1. rhombohedral Pt₂NiSi₃ (No. 160): HISS calculated band gap Eg 0.00 eV
2. hexagonal ZrSSe (No. 186), on the lattice of SnSSe: HSE06 calculated band gap Eg 1.46 eV; vs experimental value: ZrSSe (P-3m1): band gap = 1.46 eV (single crystal, n-type, approximate)
3. C5H5NO3 (Pnma), at 2 GPa: HSE06+D3(BJ) calculated band gap Eg 4.88 eV
4. orthorhombic Nb₃W₂Mo₃ (No. 71), -2% biaxial strain in the (001) plane: HSE06 calculated band gap Eg 0.00 eV